Q: What does DFT-PBE give for the Au-In-Sn-Bi compound Au7In3Sn2Bi3 (space group P3m1, no. 156) (-1.5% biaxial strain in the (0001) plane, other dimensions held)?
A: The computed band gap is 0.00 eV.

Q: What does mBJ give for ScZnAlO4 (scandium zinc aluminum oxide) (space group R3m, no. 160)?
A: The computed band gap is 3.76 eV.

Task: estimate the DFT (LDA) result for TiZrPbSrO6 (space group I-4, no. 82).
Answer: computed band gap 2.39 eV

Q: What does HSEsol give for ScPb2BiO6 (scandium lead bismuth oxide) (space group Fm-3m, no. 225) (on the lattice of ScPb2TaO6) (remark: doubtful: the step to a band edge, which was taken from another method's bands, may not hold here)?
A: The computed band gap is 3.92 eV.